Formula & Space group & System & Theory & Result \\
\hline
Gd2Ni2Sn & Cmmm & 119Sn Mössbauer resonance & r²SCAN & Sn isomer shift relative to CaSnO3 or SnO2 1.89 mm/s; Sn quadrupole splitting 1.00 mm/s; EFG V_zz (Sn) -11.4 ×10²¹ V/m²; electric field gradient asymmetry η at the tin nucleus 0.64 \\
SrRh2SnSb & P4/nmm & 119Sn Mössbauer spectrum & r²SCAN & Sn isomer shift relative to CaSnO3 or SnO2 1.70 mm/s; Sn quadrupole splitting 0.91 mm/s; EFG V_zz (Sn) -11.0 ×10²¹ V/m²; electric field gradient asymmetry η at the tin nucleus 0.00 \\
CaPt3Sn2 & P6/mmm & 119Sn Mössbauer spectrum & r²SCAN & Sn isomer shift relative to CaSnO3 or SnO2 1.48 mm/s; Sn quadrupole splitting 1.25 mm/s; EFG V_zz (Sn) -15.0 ×10²¹ V/m²; electric field gradient asymmetry η at the tin nucleus 0.00 \\
Y5Sn & Cmmm & 119Sn Mössbauer resonance & r²SCAN & Sn isomer shift relative to CaSnO3 or SnO2 1.65 mm/s; Sn quadrupole splitting 0.27 mm/s; EFG V_zz (Sn) -2.92 ×10²¹ V/m²; electric field gradient asymmetry η at the tin nucleus 0.82 \\
PdInSn2 & P21/m & 119Sn Mössbauer resonance & r²SCAN & Sn isomer shift relative to CaSnO3 or SnO2 2.46 mm/s; Sn quadrupole splitting 0.54 mm/s; EFG V_zz (Sn) -5.71 ×10²¹ V/m²; electric field gradient asymmetry η at the tin nucleus 0.96 \\
Ti3Sn & Pmmn & 119Sn Mössbauer resonance & r²SCAN & Sn isomer shift relative to CaSnO3 or SnO2 1.50 mm/s; Sn quadrupole splitting -0.29 mm/s; EFG V_zz (Sn) 3.15 ×10²¹ V/m²; electric field gradient asymmetry η at the tin nucleus 0.88 \\
La6Fe13Sn & I4/mcm & 119Sn Mössbauer resonance & r²SCAN & Sn isomer shift relative to CaSnO3 or SnO2 1.82 mm/s; Sn quadrupole splitting 0.26 mm/s; EFG V_zz (Sn) -3.16 ×10²¹ V/m²; electric field gradient asymmetry η at the tin nucleus 0.00 \\
La8PdSn2 & C2/m & 119Sn Mössbauer resonance & r²SCAN & Sn isomer shift relative to CaSnO3 or SnO2 1.84 mm/s; Sn quadrupole splitting -0.53 mm/s; EFG V_zz (Sn) 6.09 ×10²¹ V/m²; electric field gradient asymmetry η at the tin nucleus 0.54 \\
Y6Au5Sn & Cmmm & 119Sn Mössbauer resonance & r²SCAN & Sn isomer shift relative to CaSnO3 or SnO2 1.95 mm/s; Sn quadrupole splitting 0.27 mm/s; EFG V_zz (Sn) -3.25 ×10²¹ V/m²; electric field gradient asymmetry η at the tin nucleus 0.25 \\
Sc5Ru4Sn & P4/mmm & 119Sn Mössbauer resonance & r²SCAN & Sn isomer shift relative to CaSnO3 or SnO2 1.96 mm/s; Sn quadrupole splitting 0.86 mm/s; EFG V_zz (Sn) -10.3 ×10²¹ V/m²; electric field gradient asymmetry η at the tin nucleus 0.00 \\
AuSn & P21/m & 119Sn Mössbauer resonance & r²SCAN & Sn isomer shift relative to CaSnO3 or SnO2 2.48 mm/s; Sn quadrupole splitting 0.45 mm/s; EFG V_zz (Sn) -5.15 ×10²¹ V/m²; electric field gradient asymmetry η at the tin nucleus 0.61 \\
InGa5Sn & P4/mmm & 119Sn Mössbauer spectrum & r²SCAN & Sn isomer shift relative to CaSnO3 or SnO2 2.60 mm/s; Sn quadrupole splitting -0.02 mm/s \\
BaCaSn2Cl8 & P-1 & 119Sn Mössbauer spectrum & r2SCAN+rVV10 & Sn isomer shift relative to CaSnO3 or SnO2 3.99 mm/s; Sn quadrupole splitting 0.77 mm/s; EFG V_zz (Sn) -9.25 ×10²¹ V/m²; electric field gradient asymmetry η at the tin nucleus 0.26 \\
AgMg2SnSe4 & I-42m & 119Sn Mössbauer resonance & r2SCAN+rVV10 & Sn isomer shift relative to CaSnO3 or SnO2 2.93 mm/s; Sn quadrupole splitting 0.23 mm/s; EFG V_zz (Sn) -2.77 ×10²¹ V/m²; electric field gradient asymmetry η at the tin nucleus 0.00 \\
Ca2Pt2Al3Sn & Cm & 119Sn Mössbauer resonance & r²SCAN & Sn isomer shift relative to CaSnO3 or SnO2 1.78 mm/s; Sn quadrupole splitting -0.74 mm/s; EFG V_zz (Sn) 8.96 ×10²¹ V/m²; electric field gradient asymmetry η at the tin nucleus 0.14 \\
Hf4Co2In4Sn & P2/m & 119Sn Mössbauer resonance & r²SCAN & Sn isomer shift relative to CaSnO3 or SnO2 1.91 mm/s; Sn quadrupole splitting 1.67 mm/s; EFG V_zz (Sn) -18.7 ×10²¹ V/m²; electric field gradient asymmetry η at the tin nucleus 0.69 \\
Hf4SnS8 & R-3m & 119Sn Mössbauer resonance & r²SCAN & Sn isomer shift relative to CaSnO3 or SnO2 3.99 mm/s; Sn quadrupole splitting 0.25 mm/s; EFG V_zz (Sn) -3.06 ×10²¹ V/m²; electric field gradient asymmetry η at the tin nucleus 0.00 \\
Nb2Ni2Sn & P42/mnm & 119Sn Mössbauer resonance & r²SCAN & Sn isomer shift relative to CaSnO3 or SnO2 1.42 mm/s; Sn quadrupole splitting -0.97 mm/s; EFG V_zz (Sn) 11.7 ×10²¹ V/m²; electric field gradient asymmetry η at the tin nucleus 0.00 \\
Fr2SnCl6 & Fm-3m & 119Sn Mössbauer spectrum & r2SCAN+rVV10 & Sn isomer shift relative to CaSnO3 or SnO2 0.67 mm/s; Sn quadrupole splitting 0.00 mm/s \\
CaRh6Sn3Si & P-6m2 & 119Sn Mössbauer resonance & r²SCAN & Sn isomer shift relative to CaSnO3 or SnO2 1.66 mm/s; Sn quadrupole splitting -1.13 mm/s; EFG V_zz (Sn) 12.8 ×10²¹ V/m²; electric field gradient asymmetry η at the tin nucleus 0.62 \\
Ca3In2Sn & Cmmm & 119Sn Mössbauer resonance & r²SCAN & Sn isomer shift relative to CaSnO3 or SnO2 2.13 mm/s; Sn quadrupole splitting -1.02 mm/s; EFG V_zz (Sn) 12.3 ×10²¹ V/m²; electric field gradient asymmetry η at the tin nucleus 0.10 \\
NbMnFeSn & F-43m & 119Sn Mössbauer resonance & r²SCAN & Sn isomer shift relative to CaSnO3 or SnO2 1.22 mm/s; Sn quadrupole splitting -0.07 mm/s; EFG V_zz (Sn) 0.82 ×10²¹ V/m²; electric field gradient asymmetry η at the tin nucleus 0.00 \\
Tl2SnTeS5 & Cmc21 & 119Sn Mössbauer resonance & r2SCAN+rVV10 & Sn isomer shift relative to CaSnO3 or SnO2 1.37 mm/s; Sn quadrupole splitting 0.89 mm/s; EFG V_zz (Sn) -10.6 ×10²¹ V/m²; electric field gradient asymmetry η at the tin nucleus 0.33 \\
BaIn2GaSn & Imm2 & 119Sn Mössbauer resonance & r²SCAN & Sn isomer shift relative to CaSnO3 or SnO2 2.00 mm/s; Sn quadrupole splitting -0.30 mm/s; EFG V_zz (Sn) 3.39 ×10²¹ V/m²; electric field gradient asymmetry η at the tin nucleus 0.73 \\